First-principles data

| formula | space group | system | theory | remark | result |
|---|---|---|---|---|---|
| monoclinic AlNa$_{2}$NiO$_{4}$ | P2/m | - | PBEsol+DMFT | not the ground state | largest long-lived d-shell local moment in the paramagnetic state 0.974 μ_B; largest instantaneous d-electron local moment 1.378 μ_B; mass enhancement m*/m 3.694 |
| monoclinic FeSbTe | P2$_{1}$/c | - | PBEsol+DMFT | - | largest long-lived d-shell local moment in the paramagnetic state 0.062 μ_B; largest instantaneous d-electron local moment 1.651 μ_B |
| tetragonal FePTa$_{4}$ | P4/mcc | -1.2% isotropic strain within the (001) plane | PBEsol+DMFT | - | largest long-lived d-shell local moment in the paramagnetic state 0.183 μ_B; largest instantaneous d-electron local moment 1.716 μ_B; mass enhancement m*/m 1.071 |
| tetragonal Cu$_{8}$Ru | I4/mmm | - | PBEsol+DMFT | - | largest long-lived d-shell local moment in the paramagnetic state 0.428 μ_B; largest instantaneous d-electron local moment 1.493 μ_B; mass enhancement m*/m 1.219 |
| monoclinic CrP$_{4}$V$_{3}$ | Pm | -1% isotropic strain within the (001) plane | PBEsol+DMFT | - | largest long-lived d-shell local moment in the paramagnetic state 0.319 μ_B; largest instantaneous d-electron local moment 1.978 μ_B; mass enhancement m*/m 1.318 |
| CrTe2 | Pnnm | -0.5% biaxial strain in the (001) plane | PBEsol+DMFT | not the ground state | largest long-lived d-shell local moment in the paramagnetic state 2.616 μ_B; largest instantaneous d-electron local moment 3.026 μ_B |
| MnFe6Al5 | Cmmm | - | PBEsol+DMFT | - | largest long-lived d-shell local moment in the paramagnetic state 2.327 μ_B; largest instantaneous d-electron local moment 2.799 μ_B |
| tetragonal AuRhVZn | I$\bar{4}$m2 | - | PBEsol+DMFT | - | largest long-lived d-shell local moment in the paramagnetic state 1.733 μ_B; largest instantaneous d-electron local moment 2.462 μ_B; mass enhancement m*/m 2.924 |
| tetragonal Fe$_{3}$HfTa$_{2}$ | P4/mmm | - | PBEsol+DMFT | - | largest long-lived d-shell local moment in the paramagnetic state 0.792 μ_B; largest instantaneous d-electron local moment 1.842 μ_B; mass enhancement m*/m 1.992 |
| tetragonal AlCo$_{2}$Ti | P4/mmm | - | PBEsol+DMFT | - | largest long-lived d-shell local moment in the paramagnetic state 0.298 μ_B; largest instantaneous d-electron local moment 1.599 μ_B; mass enhancement m*/m 1.565 |
| cubic CoCrMn$_{2}$ | Fm$\bar{3}$m | - | PBEsol+DMFT | - | largest long-lived d-shell local moment in the paramagnetic state 3.372 μ_B; largest instantaneous d-electron local moment 3.601 μ_B |
| tetragonal CuNiO$_{2}$ | I4$_{1}$22 | +1% isotropic strain within the (100) plane | PBEsol+DMFT | - | largest long-lived d-shell local moment in the paramagnetic state 1.802 μ_B; largest instantaneous d-electron local moment 1.857 μ_B |
| tetragonal O$_{5}$Ti$_{4}$ | I4/m | -1% isotropic strain within the (100) plane | PBEsol+DMFT | - | largest long-lived d-shell local moment in the paramagnetic state 0.178 μ_B; largest instantaneous d-electron local moment 1.433 μ_B; mass enhancement m*/m 1.336 |
| rhombohedral Rh$_{3}$Zn$_{2}$ | R$\bar{3}$m | - | PBEsol+DMFT | - | largest long-lived d-shell local moment in the paramagnetic state 0.172 μ_B; largest instantaneous d-electron local moment 1.320 μ_B; mass enhancement m*/m 1.204 |
| monoclinic Co$_{3}$Ir$_{2}$Si$_{5}$ | C2/m | uniaxial strain ε = +1.6% along [100] | PBEsol+DMFT | - | largest long-lived d-shell local moment in the paramagnetic state 0.220 μ_B; largest instantaneous d-electron local moment 1.363 μ_B; mass enhancement m*/m 1.230 |
| rhombohedral CoOsZr$_{2}$ | R$\bar{3}$m | +3% isotropic strain within the (110) plane | PBEsol+DMFT | not the ground state | largest long-lived d-shell local moment in the paramagnetic state 0.736 μ_B; largest instantaneous d-electron local moment 1.555 μ_B; mass enhancement m*/m 2.042 |
| Tl2MnSnTe4 | I-42m | - | PBEsol+DMFT | - | largest long-lived d-shell local moment in the paramagnetic state 4.800 μ_B; largest instantaneous d-electron local moment 4.821 μ_B |
| monoclinic B$_{4}$Co$_{3}$Fe | Pm | uniaxial strain ε = -1.5% along [010] | PBEsol+DMFT | - | largest long-lived d-shell local moment in the paramagnetic state 0.575 μ_B; largest instantaneous d-electron local moment 1.771 μ_B; mass enhancement m*/m 1.635 |
| monoclinic Fe$_{2}$Ge$_{4}$SeTe$_{5}$ | C2/m | - | PBEsol+DMFT | - | largest long-lived d-shell local moment in the paramagnetic state 2.750 μ_B; largest instantaneous d-electron local moment 2.880 μ_B |
| rhombohedral Co$_{3}$Sn$_{4}$ | R$\bar{3}$m | with the lattice vectors of Rh$_{3}$Sn$_{4}$ | PBEsol+DMFT | - | largest long-lived d-shell local moment in the paramagnetic state 0.624 μ_B; largest instantaneous d-electron local moment 1.460 μ_B; mass enhancement m*/m 1.740 |
| tetragonal Al$_{6}$CrHf | P4/mmm | - | PBEsol+DMFT | - | largest long-lived d-shell local moment in the paramagnetic state 1.804 μ_B; largest instantaneous d-electron local moment 2.574 μ_B |
| Cr2InC | P63/mmc | - | PBEsol+DMFT | - | largest long-lived d-shell local moment in the paramagnetic state 0.529 μ_B; largest instantaneous d-electron local moment 2.017 μ_B; mass enhancement m*/m 1.479 |
| orthorhombic HfMo$_{2}$Si$_{4}$Zr$_{3}$ | Amm2 | +1% isotropic strain within the (001) plane | PBEsol+DMFT | - | largest long-lived d-shell local moment in the paramagnetic state 0.088 μ_B; largest instantaneous d-electron local moment 1.744 μ_B; mass enhancement m*/m 1.061 |
| Hf3TiO2 | C2/m | - | PBEsol+DMFT | - | largest long-lived d-shell local moment in the paramagnetic state 0.083 μ_B; largest instantaneous d-electron local moment 1.523 μ_B; mass enhancement m*/m 1.078 |
| MoGeO4 | P-421m | - | PBEsol+DMFT | - | largest long-lived d-shell local moment in the paramagnetic state 1.666 μ_B; largest instantaneous d-electron local moment 2.138 μ_B |
| tetragonal AlGaMn$_{2}$ | P4/mmm | - | PBEsol+DMFT | - | largest long-lived d-shell local moment in the paramagnetic state 2.378 μ_B; largest instantaneous d-electron local moment 2.847 μ_B |
| rhombohedral Fe$_{2}$O$_{6}$PbZr | R32 | - | PBEsol+DMFT | - | largest long-lived d-shell local moment in the paramagnetic state 4.672 μ_B; largest instantaneous d-electron local moment 4.702 μ_B |
| tetragonal Co$_{4}$FeSnZn$_{2}$ | P4/mmm | - | PBEsol+DMFT | - | largest long-lived d-shell local moment in the paramagnetic state 2.513 μ_B; largest instantaneous d-electron local moment 2.725 μ_B |
| Ca3Nb2TiO9 | P-3m1 | - | PBEsol+DMFT | - | largest long-lived d-shell local moment in the paramagnetic state 0.179 μ_B; largest instantaneous d-electron local moment 1.470 μ_B; mass enhancement m*/m 1.201 |
| tetragonal Mn$_{7}$Pd$_{9}$ | I4/mmm | - | PBEsol+DMFT | not the ground state | largest long-lived d-shell local moment in the paramagnetic state 4.075 μ_B; largest instantaneous d-electron local moment 4.149 μ_B |
| cubic Fe$_{15}$Pd | Pm$\bar{3}$m | - | PBEsol+DMFT | - | largest long-lived d-shell local moment in the paramagnetic state 1.934 μ_B; largest instantaneous d-electron local moment 2.424 μ_B |
| trigonal Se$_{8}$SnVW$_{2}$ | P3m1 | - | PBEsol+DMFT | - | largest long-lived d-shell local moment in the paramagnetic state 0.931 μ_B; largest instantaneous d-electron local moment 2.035 μ_B; mass enhancement m*/m 1.579 |